[transition-state theory on rev-vdW-DF2//r2SCAN+rVV10] bare Cu(111), reaction Hf(NMe2)4 → Hf(NMe2)3* + NMe2* (Hf(NMe2)4 = tetrakis(dimethylamido)hafnium) at a full inhibitor layer of 1-octanethiol (bound by OctSH → C8H17S* + ½ H2; 6.1 per nm²), less one molecule per cell,, 1.48 nm² cell, gas at 10 Pa (remark: not checked against measurements; a surface atom is drawn up, over an unknown barrier; from a constrained structure, not a true saddle; the inhibitors move aside, over an unknown barrier; with estimated vibrations): log10 of the rate constant from the adsorbed state in s⁻¹ at 250 °C = -60.0
[transition-state theory on rev-vdW-DF2//r2SCAN+rVV10] amorphous Al2O3 with 7.2 OH per 100 Å² of surface, HfCl4 adsorbed on a full inhibitor layer of (dimethylamino)trimethylsilane (bound by SiMe3(NMe2) + H* → SiC3H9* + C2H7N; 2.7 per nm²), less one molecule per cell,, surface cell area 1.11 nm² (remark: not checked against measurements; one patch of a glass that a learned potential made; the slab has a lower form; with estimated vibrations): Arrhenius activation energy E_a,des for desorption of the intact molecule, T = 250 °C = 1.57 eV, log10(k_des/s⁻¹) for molecular desorption at 150 °C = -0.4, log10(k_des/s⁻¹) for molecular desorption at 250 °C = 3.2, log10(k_des/s⁻¹) for molecular desorption at 350 °C = 5.6
[r2SCAN+rVV10//rev-vdW-DF2] CH3CH(CH3)NCHCHNC(CH2)CH3(ads) → CH3CH(CH3)NCHCHN(ads) + CH3CCH2(ads) on mixed-terminated (Ni/Si) NiSi(111) (remark: the same calculation in rev-vdW-DF2 missed its lab check): barrier height from the adsorbed reactant to the transition state = 1.43 eV, energy of the activated complex relative to the reactant in the gas phase = -3.34 eV
[transition-state theory on ωB97M-V//r2SCAN+rVV10] amorphous Si3N4 with surface densities of 4.3 NH2 and 4.3 NH per nm², reaction N-H* + HfCp(NMe2)3 → N-Hf(C5H5)(NMe2)2* + HNMe2 (HfCp(NMe2)3 = (cyclopentadienyl)tris(dimethylamido)hafnium) at a full inhibitor layer of butylamine (bound by BuNH2 → C4H11N*; 1.7 per nm²), less one molecule per cell,, 1.16 nm² periodic slab, gas held at 10 Pa (remark: not checked against measurements; a spectator ligand has slipped on or left its metal; its edge-sharing tetrahedra may be unusually reactive; one patch of a glass that a learned potential made; the slab has a lower form; with estimated vibrations): common logarithm of the net per-site reaction rate in s⁻¹ at 150 °C, competition from other reactions ignored = -2.0, common logarithm of the net per-site reaction rate in s⁻¹ at 250 °C, competition from other reactions ignored = -2.5, common logarithm of the net per-site reaction rate in s⁻¹ at 350 °C, competition from other reactions ignored = -2.9
[LC-ωPBE-D3(BJ)/SMD//B3LYP-D4 with no outer waters and a literature proton hydration energy] reaction [SiF4(OH)]⁻ + H2O ⇌ [SiF4(OH)2]²⁻ + H⁺ in aqueous solution (remark: the same calculation in ωB97M-V/SMD missed its lab check; the method's mean absolute error on like measurements is 4.1 log units): pKa (25 °C) = 17.4
[r2SCAN on HSE06 geometries] zinc monoxide (ZnO), complex formed by an O vacancy defect and an O vacancy defect, charge +1, spin 1/2, about C1 symmetry, nucleus: Zn with 3 O at 1.95 to 1.97 Å, 5.58 Å from the atom with the most spin (remark: this charge is never the stable one; the isotropic part lacks core polarization): isotropic part of the zinc-67 hyperfine coupling = 37.1 MHz, axial hyperfine parameter b(⁶⁷Zn) (where A∥ = a + 2b) = 1.65 MHz
[PBEsol] CoSi2, B step (close-packed, with a triangular microfacet) on the (111) surface, fluorite structure, unreconstructed, terrace ending in a whole Si-Co-Si layer, one layer high, from the vicinal (221) surface with terraces 10.8 Å wide, second lowest-energy edge termination in PBEsol at midway chemical potentials, whose least coordinated atom is Si with 4 neighbours, with 1 more Si atom per period than the crystal and its terraces would have, for the Si atom with 9 neighbours within 2.76 Å: atomic shift from the bulk-truncated position perpendicular to the vicinal plane (positive toward the vacuum) = 0.14 angstrom, average change from bulk in the lengths of bonds to neighboring atoms = 0.6 %
[r²SCAN] tetragonal (P42/nmc) HfO2 with Nd on 6.25% of the cation sites and compensating vacancies on 1.56% of the O sites, clamped to the polar phase's (111) plane at -2% biaxial strain, in its own lowest orientation, one quasi-random Hf30Nd2O63 cell (remark: not checked against measurements; the tetragonal cell is distorted, and is tetragonal only on average): ⟨ε_∞⟩ = 4.70
[rev-vdW-DF2] the reaction cyclo[C(C)CCHCHCHCH]* → CCHCHCHCHCC* on Ru(10-15): C···C distance in the TS, breaking bond = 2.04 angstrom, imaginary frequency of the transition state (magnitude, rigid slab) = 366 cm⁻¹, net atomic Bader charges summed over the adsorbate in the transition state = -1.25 e, E_ZPE(TS) − E_ZPE(IS) = -0.06 eV
[transition-state theory on optB88-vdW//r2SCAN+rVV10] bare Mo(110), Si(NCO)4 adsorbed, 1.12 nm² cell (remark: not checked against measurements): Arrhenius activation energy E_a,des for desorption of the intact molecule, T = 250 °C = 4.54 eV, log10(k_des/s⁻¹) for molecular desorption at 150 °C = -29.8, log10(k_des/s⁻¹) for molecular desorption at 250 °C = -19.4, log10(k_des/s⁻¹) for molecular desorption at 350 °C = -12.4, log10(k_des/s⁻¹) for molecular desorption at 450 °C = -7.4
[B2GP-PLYP-D3(BJ)//ωB97X-D3(BJ)] gas-phase dissociative ionization e⁻ + Si(tBu)F2 → SiF2 + tBu⁺ + 2 e⁻ (remark: not checked against measurements): 0 K thermochemical limit for the reaction = 8.14 eV
[PBE0-D3(BJ)/SMD//B3LYP-D4] aqueous cleavage of the Si-O bond of Si(CH3)2-O in the ring Si(CH3)2O(SiH2O)2 (a cluster model of a low-k organosilicate) by HF, plus 3 explicit H2O, etchant conc. 1 M, proceeding associatively (remark: this method missed its lab check; in ωB97M-V/SMD it lies below a neighboring minimum, so is no barrier from that side): free energy of TS1 with respect to the isolated reactants at 25 °C (Si–F formation with 2 H transfers) = 86.8 kJ/mol, ΔG‡ of TS2 (Si–O scission with 2 H transfers, 25 °C) measured from the separated reactants = 86.6 kJ/mol
[ωB97M-V//ωB97X-D3(BJ)] cleavage of free IrOCl⁺ into IrO and Cl with the charge retained on the Cl fragment (remark: not checked against measurements; a ground state's spin is unsure): E_diss at 0 K = 6.91 eV
[HSE06 ΔSCF on r2SCAN geometries] amorphous InGaZnO4 of low density (4.75 g/cm³), In atom (with a share of the trapped electrons; neighbours O at 2.12, 2.15, 2.18 and 2.32 Å; nearest metal Ga at 2.81 Å; 1.89 Å from the defect) at an O vacancy (charge 0; the missing O was bonded to 1 In and 2 Ga; nearest metals Ga at 1.5 Å, In at 1.9 Å, Ga at 2.7 Å, Zn at 3.2 Å and Zn at 3.3 Å) (remark: not checked against measurements; a learned potential made the glass): E_B(In 3d) − ⟨E_B(In 3d, defect-free film)⟩ = -0.28 eV
[RPBE on rescaled r2SCAN geometries] additional H atom in a-TiSi, in one cell, at the highest saddle of the easiest endless path, with nearby atoms Si 1.70, Ti 1.80, Ti 1.84 Å away, without zero-point energy (remark: not checked against measurements; for H in metallic glasses such barriers are mostly above the measured ones; a learned potential made the glass): activation energy of permeability (per atom, from H2 gas) = 0.73 eV, E_a for diffusion = 1.01 eV
[binary-encounter-Bethe (BEB) theory on Hartree-Fock orbitals with an ωB97M-V threshold] gaseous GaCl2(NHtBu), name: (tert-butylamido)dichlorogallium (remark: not checked against measurements): Maxwellian-averaged ionization rate coefficient at an electron temperature of 2 eV = 3.4e-16 m³/s, Maxwellian-averaged ionization rate coefficient at an electron temperature of 3 eV = 3.2e-15 m³/s, Maxwellian-averaged ionization rate coefficient at an electron temperature of 5 eV = 2.3e-14 m³/s, Maxwellian-averaged ionization rate coefficient at an electron temperature of 10 eV = 1.3e-13 m³/s
[transition-state theory on rev-vdW-DF2//r2SCAN+rVV10] bare W(110), reaction MoCp2H2 → MoH(C5H5)2* + H* (MoCp2H2 = bis(cyclopentadienyl)dihydridomolybdenum) at a full inhibitor layer of acetylacetone (enol) (bound by Hacac → C5H7O2* + ½ H2; 2.7 per nm²), 1.48 nm² cell, gas at 10 Pa (remark: not checked against measurements; a higher saddle may lie on the way; from a constrained structure, not a true saddle; other bonds change too; the inhibitors move aside, over an unknown barrier; the top may be a constrained point on the way into the layer; with estimated vibrations): log10 of the rate constant from the adsorbed state in s⁻¹ at 250 °C = -16.5
[r2SCAN + a Boltzmann size-effect model] tetragonal TiPt8 (I4/mmm), (100) surface orientation, [001] transport direction, no grain boundaries, purely diffuse surface scattering (remark: not checked against measurements; its bulk resistivity comes from a calculation that missed its lab check): film resistivity ρ at t = 5 nm, T = 295 K = 19.8 μΩ·cm, film resistivity ρ at t = 10 nm, T = 295 K = 15.6 μΩ·cm, film resistivity ρ at t = 20 nm, T = 295 K = 13.4 μΩ·cm
[DLPNO-CCSD(T)/CBS//B3LYP-D4 plus ωB97M-V/SMD solvation] the aqueous cleavage of the Si-Si bond of Si(OH)3-SiH2CH3 (a cluster model of carbon-doped silicon) by OH⁻, 3 further explicit waters, etchant at 1 mol/L, associative path (remark: this method missed its lab check): complexation free energy at 25 °C (reactant complex minus separated reactants) = -10.0 kJ/mol, ΔG‡(TS1) vs. separated reactants (Si–O formation, 25 °C) = 39.4 kJ/mol, G(adduct intermediate) − G(separated reactants) at 25 °C = 20.6 kJ/mol, G_TS2 − ΣG(isolated reactants) at 25 °C (cleavage of the Si–Si bond and transfer of H) = 43.3 kJ/mol, relative Gibbs energy of the post-reaction complex (25 °C, separated reactants as zero) = -124.3 kJ/mol
[r2SCAN ΔSCF] amorphous In-Ga-Zn oxide (In:Ga:Zn = 4:2:3), In atom (neighbours O at 2.05, 2.05, 2.06 and 2.16 Å; nearest metal Zn at 3.24 Å; 3.5 Å from the defect) at an O vacancy (charge +2; the missing O was bonded to 2 In, 1 Ga and 1 Zn; nearest metals Zn at 2.0 Å, In at 2.2 Å, Ga at 2.3 Å, In at 2.6 Å and Zn at 3.1 Å) (remark: not checked against measurements; a learned potential made the glass; without the cell's charged background, about 0.2 eV higher per unit of positive charge): E_B(In 3d) − ⟨E_B(In 3d, defect-free film)⟩ = 0.69 eV
[RPBE//rev-vdW-DF2] cyclo[CCHCH(O)CHCHCH]_ad + O_ad → cyclo[CCCH(O)CHCHCH]_ad + OH_ad on the (211) surface of Ir (remark: not checked against measurements): reaction energy for separately adsorbed reactants and products = 0.18 eV
[r2SCAN-D4//ωB97X-D3(BJ)] gas-phase dissociative ionization e⁻ + SiH2(vinyl) → SiH2⁺ + C2H3 + 2 e⁻ (remark: not checked against measurements): 0 K thermochemical limit for the reaction = 12.24 eV
[r²SCAN] amorphous In-Ga-Zn oxide (In:Ga:Zn = 3:1:2), O atom (bonded to 2 In, 1 Ga and 1 Zn at 1.92 to 2.12 Å), defect-free, quenched sample 7 (remark: such values missed their lab check; a learned potential made the glass): nuclear quadrupole coupling constant C_Q of ¹⁷O = -1.04 MHz, EFG tensor asymmetry = 0.61
[HSE06] sinoite (disilicon dinitride oxide), O-on-N antisite, charge 0, spin 1/2, about C1 symmetry, nucleus: N with 3 Si at 1.71 to 1.75 Å, 1.75 Å from the atom with the most spin, mean of 2 alike (remark: this charge is never the stable one): isotropic part of the nitrogen-14 hyperfine tensor = 23.8 MHz, nitrogen-14 anisotropic hyperfine parameter (A∥ − a)/2 = 2.98 MHz, ¹⁴N nuclear quadrupole coupling constant = -2.15 MHz, asymmetry parameter of the electric-field-gradient (EFG) tensor = 0.27, net spin within the atom's Voronoi cell = 0.061 electrons, site-projected net spin of s character (PAW sphere) = 0.008 electrons
[LAK] Al-for-N substitution in a monoclinic ZrO2(010) stack with TiN(001) electrodes on both sides and 5.5 extra O per nm², 2.0 Å from the electrode's outermost atomic layer at interface 1, bonded to 5 Ti, 9.2×10¹³ cm⁻² (remark: one site in one model; the defect moves or rebonds away from this site; includes another atom's leaving its site): atoms-in-molecules (AIM) net charge on the aluminum atom = 2.59 e
[r2SCAN+rVV10] Si36F8O68 model of FSG (SiOF) containing 7 atom % F, reaction Si-O + HCl → Si-Cl + H-O of one molecule with one Si-O bond, in the final state after cleaving one typical 1.6 Å bond of a 136° Si–O–Si bridge, attacked Si center with 3 O and 1 F ligands, leaving O linked to 2 Si (remark: the glass is a bond-switching model): distance between the attacked Si and the leaving O = 2.79 angstrom, Si–Cl_mol distance at the attacked Si = 2.00 angstrom, distance between the Cl of the molecule and the transferred H = 3.17 angstrom, internuclear distance r from the migrating H to the leaving-group O = 0.97 angstrom
[r2SCAN ΔSCF on r2SCAN+rVV10 geometries] pristine C54 TiSi2(001), C atom (in C2H6NSn; bonded to 3 H and N, and to Ti of the surface) of reacted Sn(NMe2)4 (split into C2H6NSn (on Si and Ti), 2 × C2H6N (on Ti) and C2H6N (on Si)), θ = 0.64 nm⁻² (remark: not checked against measurements; the thin slab distorts; the surface is metastable, as it has a lower form; other products may be lower): C 1s core-level shift (CLS) from C bonded to 3 H and one N in the isolated Sn(NMe2)4 molecule, aligned to the vacuum level by adding the adsorbate-free slab's work function = -1.41 eV, carbon 1s binding-energy shift due to initial-state effects, relative to C bonded to 3 H and N in an isolated TDMASn molecule, aligned to vacuum by adding the adsorbate-free slab's work function = 1.19 eV, final-state (screening) part of the C 1s shift (relative to C bonded to 3 H and N in gaseous Sn(NMe2)4, after adding the adsorbate-free surface's work function) = -2.60 eV
[CCSD(T)//ωB97X-D3(BJ)] gaseous Zn(CF3), name: (trifluoromethyl)zinc (remark: not checked against measurements): ionisation energy (vertical) = 8.52 eV, AIE = 8.22 eV, EA_vert = 1.60 eV, adiabatic electron affinity (AEA) = 1.81 eV, negative-ion vertical detachment energy = 2.21 eV
[PBEsol] Hf0.5Zr0.5O2, tetragonal, S.G. P42/nmc, 6.25% of cation sites occupied by Si, polar-phase (111) in-plane lattice, ε_∥ = -2%, this phase in its lowest-energy epitaxial orientation, single quasirandom Hf15Zr15Si2O64 supercell (remark: not checked against measurements; the tetragonal cell is distorted, and is tetragonal only on average): minimum pseudocubic lattice parameter = 5.045 angstrom, b_pc (a_pc ≤ b_pc ≤ c_pc) = 5.084 angstrom, longest cell edge in the pseudocubic setting = 5.208 angstrom
[LDA] O-deficient, Gd-doped monoclinic Hf0.5Zr0.5O2 (P21/c), 6.25% of cation sites holding Gd and 1.56% of O sites empty for charge neutrality, polar-phase (111) in-plane lattice, ε_∥ = +2%, this phase in its lowest-energy epitaxial orientation, single quasirandom Hf15Zr15Gd2O63 supercell (remark: not checked against measurements): ε_r^S (static, mean) = 19.3, static ε_zz at fixed strain, z along the film normal, the long axis at about 55° and the twofold axis at about 55° to z, and z within the obtuse angle = 19.7, ⟨ε_∞⟩ = 5.22, smallest principal component of the clamped static dielectric tensor = 16.5, intermediate principal value of the clamped static dielectric tensor = 20.4, largest principal static ε_r at constant strain = 20.9
[RPBE//rev-vdW-DF2] CH2CHC(ads) on Ni(111) (remark: the same calculation in rev-vdW-DF2 missed its lab check): formation energy (reference species: CH4(g), H2(g)) = 4.27 eV
[rev-vdW-DF2 on r2SCAN+rVV10 geometries] Si-rich a-SiN:H with 13 at.% H (Si52N56H16 model), reaction Si-N + H2O → Si-OH + H-N of one molecule with one Si-N bond, at one 1.73 Å bond picked as typical, with the attacked Si bonded to 1 H, 2 N and 1 Si, and the leaving N to 3 Si at angles of 108° and 127° to the bond (remark: barely checked against measurements; the glass is a bond-switching model; probably about 0.2 eV too low, to judge by coupled cluster on molecules; the attacked bond doesn't fully break): E_TS (vs. free gas + empty glass) = 1.31 eV